Simulation summary

Calculations on LaMgSnBi (Pmmm) with r²SCAN+rVV10 yield an ε_2 at 3 eV excluding the intraband (Drude) term of 12 and an ε_2 at 5 eV excluding the intraband (Drude) term of 6.6.
Calculations on MgZrAu₂Ga₂ (P6̄m2, No. 187) with r²SCAN yield an ε_2 at 0.5 eV excluding the intraband (Drude) term of 17, an ε_2 at 0.75 eV excluding the intraband (Drude) term of 32, an ε_2 at 1 eV excluding the intraband (Drude) term of 31, an ε_2 at 1.25 eV excluding the intraband (Drude) term of 19, an ε_2 at 1.5 eV excluding the intraband (Drude) term of 21 and an ε_2 at 2 eV excluding the intraband (Drude) term of 16.
Calculations on La2YC6 (C2/m) with r²SCAN yield an ε_2 at 0.5 eV excluding the intraband (Drude) term of 20, an ε_2 at 0.75 eV excluding the intraband (Drude) term of 6.6, an ε_2 at 1 eV excluding the intraband (Drude) term of 2.8, an ε_2 at 1.25 eV excluding the intraband (Drude) term of 1.6, an ε_2 at 1.5 eV excluding the intraband (Drude) term of 1.1 and an ε_2 at 2 eV excluding the intraband (Drude) term of 0.70.
Calculations on SrLa₂Zn (P4/mmm, No. 123) with r²SCAN yield an ε_2 at 3 eV excluding the intraband (Drude) term of 5.4 and an ε_2 at 5 eV excluding the intraband (Drude) term of 4.8.
With r²SCAN, we obtain for ZrNiGe (Pnma, No. 62) an ε_2 at 3 eV excluding the intraband (Drude) term of 14 and an ε_2 at 5 eV excluding the intraband (Drude) term of 10.
Calculations on ScPd₂Sb (Fm3̄m, No. 225) with r²SCAN yield an ε_2 at 3 eV excluding the intraband (Drude) term of 9.1 and an ε_2 at 5 eV excluding the intraband (Drude) term of 12.
With r²SCAN, we obtain for ScZrGa3 (Cmcm) an ε_2 at 0.5 eV excluding the intraband (Drude) term of 44, an ε_2 at 0.75 eV excluding the intraband (Drude) term of 27, an ε_2 at 1 eV excluding the intraband (Drude) term of 23, an ε_2 at 1.25 eV excluding the intraband (Drude) term of 20, an ε_2 at 1.5 eV excluding the intraband (Drude) term of 19 and an ε_2 at 2 eV excluding the intraband (Drude) term of 17.
Calculations on Sc3AgZn8 (R3m) with r²SCAN yield an ε_2 at 3 eV excluding the intraband (Drude) term of 10 and an ε_2 at 5 eV excluding the intraband (Drude) term of 12.